DFT results

Ca3Mg2Ag [P4/mmm, No. 123], (110) surface plane, 5.2-Å-thick slab
functional: r2SCAN+D3(BJ)
surface energy: 0.68 J/m2

Ti4CuAl3 [R3m, No. 160], (11-20) surface plane, 7.1-Å-thick slab
functional: r²SCAN
surface energy: 1.64 J/m2

AcBr2I [Cmcm], (110) surface, 8.9 Å film
functional: r²SCAN
surface energy: 0.34 J/m2

sodium peroxide (NaO) [Immm, No. 71], (010) surface plane, 4.8-Å-thick slab
functional: r²SCAN
surface energy: 0.52 J/m2

TiCo8 [I4/mmm], (100) surface, 11.2 Å film
functional: PET-OMat-S (machine-learned potential)
surface energy: 2.59 J/m2

V4NiGa [Cmmm, No. 65], (100) surface plane, 3.9-Å-thick slab
functional: HSE06
remark: doubtful: it includes the strain energy of another functional's geometry
surface energy: 2.44 J/m2

RhAg2F8 [C2/m, No. 12], (001) surface plane, 8.7-Å-thick slab
functional: r²SCAN
remark: doubtful: it includes the strain energy of another functional's geometry
surface energy: 0.16 J/m2

LaNiCuSi2 [I-4m2], (100) surface, 6.1 Å film
functional: PBEsol
surface energy: 1.65 J/m2

Cu5Al2Si [I4/mmm, No. 139], (100) surface plane, 9.4-Å-thick slab
functional: LDA
remark: doubtful: it includes the strain energy of another functional's geometry
surface energy: 1.55 J/m2

BaCu8P4 [P-1, No. 2], (100) surface plane, 10.1-Å-thick slab
functional: PBEsol
surface energy: 1.12 J/m2

AgTlO2 [R-3m, No. 166], (11-20) surface plane, 8.6-Å-thick slab
functional: r2SCAN+D4
surface energy: 0.75 J/m2

CoNi [C2/m, No. 12], (001) surface plane, 15.1-Å-thick slab
functional: mBEEF
remark: doubtful: it includes the strain energy of another functional's geometry
surface energy: 2.04 J/m2

Ruddlesden-Popper Ba2ZrO4, (100) surface plane, 6.3-Å-thick slab
functional: r2SCAN+D3(BJ)-ATM
surface energy: 1.16 J/m2

YPd2Ga [Pnma, No. 62], (001) surface plane, 8.3-Å-thick slab
functional: r²SCAN
surface energy: 1.41 J/m2

ordered Mg0.25Hg0.75Te [R3m, No. 160], (11-20) surface plane, 4.6-Å-thick slab
functional: HSEsol
remark: doubtful: it includes the strain energy of another functional's geometry
surface energy: 0.19 J/m2

Ba2AuN2 [C2/c, No. 15], (010) surface plane, 8.5-Å-thick slab
functional: vdW-DF3-opt1
remark: doubtful: it includes the strain energy of another functional's geometry
surface energy: 0.65 J/m2

β-tellurium trioxide, (10-10) surface plane, 4.3-Å-thick slab
functional: HSE06
remark: doubtful: the cells may differ in a second way, such as a distortion that only some of them made, so their differences needn't come from the stated change
surface energy: 0.67 J/m2

gallium tantalate (GaTaO4) [I41md, No. 109], (100) surface plane, 9.8-Å-thick slab
functional: MACE-MPA-0 (machine-learned potential)
surface energy: 0.91 J/m2

CdHg4SeTe4 [Imm2], (010) surface, 9.1 Å film
functional: PBEsol
surface energy: 0.19 J/m2

YbHg [Pm-3m, No. 221], (110) surface plane, 15.6-Å-thick slab
functional: MS-PBEl
remark: doubtful: it includes the strain energy of another functional's geometry
surface energy: 0.74 J/m2

B4PAsSb2 [R3m, No. 160], (11-20) surface plane, 8.7-Å-thick slab
functional: PET-MAD-S 1.6 (machine-learned potential)
surface energy: 1.31 J/m2

FrCuO [Cmcm, No. 63], (100) surface plane, 15.2-Å-thick slab
functional: r2SCAN+D4
surface energy: 0.30 J/m2

Ti4Mo [I4/m], (100) surface, 3.6 Å film
functional: HISS
remark: doubtful: it includes the strain energy of another functional's geometry
surface energy: 2.51 J/m2

In4SbSe3 [I4/mmm], (100) surface, 14.7 Å film
functional: PET-MAD-S 1.6 (machine-learned potential)
surface energy: 0.28 J/m2